Computed values

With DFT-r2SCAN, we obtain for BaPt₂In₂ (P4/nmm) an average volume of barium atoms by Bader partitioning of 26.0 Å3, an average volume of platinum atoms by Bader partitioning of 28.1 Å3 and an average volume of indium atoms by Bader partitioning of 20.3 Å3. With DFT-r2SCAN, we obtain for Cs₂MgPd₃F₁₂ (R3̄m) an average volume of cesium atoms by Bader partitioning of 39.4 Å3, an average volume of magnesium atoms by Bader partitioning of 4.4 Å3, an average volume of palladium atoms by Bader partitioning of 12.9 Å3 and an average volume of fluorine atoms by Bader partitioning of 15.0 Å3. Calculations on EuAu2Ge2 (I4/mmm) with DFT-r2SCAN yield an average volume of europium atoms by Bader partitioning of 20.1 Å3, an average volume of gold atoms by Bader partitioning of 23.1 Å3 and an average volume of germanium atoms by Bader partitioning of 18.9 Å3. Calculations on BaTh2NpN5 (Immm) with DFT-r2SCAN yield an average volume of barium atoms by Bader partitioning of 26.1 Å3, an average volume of thorium atoms by Bader partitioning of 19.8 Å3, an average volume of neptunium atoms by Bader partitioning of 15.1 Å3 and an average volume of nitrogen atoms by Bader partitioning of 15.5 Å3. Calculations on Au2SbF8 (C2/m) with r2SCAN+rVV10 yield an average volume of gold atoms by Bader partitioning of 20.1 Å3, an average volume of antimony atoms by Bader partitioning of 8.2 Å3 and an average volume of fluorine atoms by Bader partitioning of 13.4 Å3. With DFT-r2SCAN, we obtain for LaPd₃Ga (Imma) an average volume of lanthanum atoms by Bader partitioning of 22.2 Å3, an average volume of palladium atoms by Bader partitioning of 21.0 Å3 and an average volume of gallium atoms by Bader partitioning of 15.1 Å3. With DFT-r2SCAN, we obtain for Sr₈In₂Sn (Immm) an average volume of strontium atoms by Bader partitioning of 27.3 Å3, an average volume of indium atoms by Bader partitioning of 71.8 Å3 and an average volume of tin atoms by Bader partitioning of 71.5 Å3. Calculations on Pd₈Au₂B (Imm2) with DFT-r2SCAN yield an average volume of palladium atoms by Bader partitioning of 15.3 Å3, an average volume of gold atoms by Bader partitioning of 17.7 Å3 and an average volume of boron atoms by Bader partitioning of 6.2 Å3. Calculations on InZrS₂ (P3̄m1) with DFT-r2SCAN yield an average volume of indium atoms by Bader partitioning of 28.9 Å3, an average volume of zirconium atoms by Bader partitioning of 12.7 Å3 and an average volume of sulfur atoms by Bader partitioning of 25.9 Å3. Calculations on Mn₅SnO₁₂ (C2/m) with r2SCAN+U+rVV10 yield an average volume of manganese atoms by Bader partitioning of 7.0 Å3, an average volume of tin atoms by Bader partitioning of 9.8 Å3 and an average volume of oxygen atoms by Bader partitioning of 12.5 Å3. With r2SCAN+rVV10, we obtain for CeSn2I8 (C2/m) an average volume of cerium atoms by Bader partitioning of 20.5 Å3, an average volume of tin atoms by Bader partitioning of 27.0 Å3 and an average volume of iodine atoms by Bader partitioning of 49.1 Å3. With DFT-r2SCAN, we obtain for CaSiP2 (I-42d) an average volume of calcium atoms by Bader partitioning of 14.7 Å3, an average volume of silicon atoms by Bader partitioning of 8.5 Å3 and an average volume of phosphorus atoms by Bader partitioning of 31.7 Å3. With DFT-r2SCAN, we obtain for Bi₆ZrO₈(PO₄)₂ (C2) an average volume of bismuth atoms by Bader partitioning of 18.9 Å3, an average volume of zirconium atoms by Bader partitioning of 10.1 Å3, an average volume of phosphorus atoms by Bader partitioning of 2.9 Å3 and an average volume of oxygen atoms by Bader partitioning of 14.3 Å3. Calculations on Ag₂PbPdBr₈ (P2/m) with r2SCAN+rVV10 yield an average volume of silver atoms by Bader partitioning of 18.9 Å3, an average volume of lead atoms by Bader partitioning of 25.0 Å3, an average volume of palladium atoms by Bader partitioning of 15.2 Å3 and an average volume of bromine atoms by Bader partitioning of 32.8 Å3. With r2SCAN+rVV10, we obtain for Sr₂Sc₂Bi₂S (I4/mmm) an average volume of strontium atoms by Bader partitioning of 22.3 Å3, an average volume of scandium atoms by Bader partitioning of 13.1 Å3, an average volume of bismuth atoms by Bader partitioning of 54.2 Å3 and an average volume of sulfur atoms by Bader partitioning of 25.3 Å3. Calculations on TmRhB₄ (Pbam) with DFT-r2SCAN yield an average volume of thulium atoms by Bader partitioning of 12.5 Å3, an average volume of rhodium atoms by Bader partitioning of 14.0 Å3 and an average volume of boron atoms by Bader partitioning of 8.3 Å3. With r2SCAN+U, we obtain for Zn₃Mn₂Ta₆O₂₀ (P1) an average volume of zinc atoms by Bader partitioning of 9.8 Å3, an average volume of manganese atoms by Bader partitioning of 10.2 Å3, an average volume of tantalum atoms by Bader partitioning of 9.0 Å3 and an average volume of oxygen atoms by Bader partitioning of 13.3 Å3. Calculations on Ba₂Cd₂As₂O (P6₃/mmc) with r2SCAN+rVV10 yield an average volume of barium atoms by Bader partitioning of 26.8 Å3, an average volume of cadmium atoms by Bader partitioning of 21.0 Å3, an average volume of arsenic atoms by Bader partitioning of 33.6 Å3 and an average volume of oxygen atoms by Bader partitioning of 15.3 Å3. With r2SCAN+U+rVV10, we obtain for NiCl6F2 (C2/m) an average volume of nickel atoms by Bader partitioning of 8.7 Å3, an average volume of chlorine atoms by Bader partitioning of 23.3 Å3 and an average volume of fluorine atoms by Bader partitioning of 14.0 Å3. Calculations on Cu₅Ge (C2/m) with DFT-r2SCAN yield an average volume of copper atoms by Bader partitioning of 11.5 Å3 and an average volume of germanium atoms by Bader partitioning of 14.6 Å3. With DFT-r2SCAN, we obtain for Li5S2Cl (P21/c) an average volume of lithium atoms by Bader partitioning of 3.6 Å3, an average volume of sulfur atoms by Bader partitioning of 39.2 Å3 and an average volume of chlorine atoms by Bader partitioning of 34.4 Å3. Calculations on Ba₃LaHf₂O₉ (P3̄m1) with DFT-r2SCAN yield an average volume of barium atoms by Bader partitioning of 24.3 Å3, an average volume of lanthanum atoms by Bader partitioning of 17.1 Å3, an average volume of hafnium atoms by Bader partitioning of 9.8 Å3 and an average volume of oxygen atoms by Bader partitioning of 14.9 Å3. Calculations on Na3LiMn2O6 (C2/m) with r2SCAN+U yield an average volume of sodium atoms by Bader partitioning of 7.4 Å3, an average volume of lithium atoms by Bader partitioning of 2.8 Å3, an average volume of manganese atoms by Bader partitioning of 6.8 Å3 and an average volume of oxygen atoms by Bader partitioning of 13.0 Å3. Calculations on La₃RuPt₂Sn₃ (P6̄2m) with DFT-r2SCAN yield an average volume of lanthanum atoms by Bader partitioning of 21.4 Å3, an average volume of ruthenium atoms by Bader partitioning of 21.7 Å3, an average volume of platinum atoms by Bader partitioning of 27.6 Å3 and an average volume of tin atoms by Bader partitioning of 23.8 Å3.